First-principles data

Ca₆Sb₂Te₃ (C2/m, #12)
functional: r2SCAN+rVV10
shear modulus: 18 GPa
Young's modulus: 45 GPa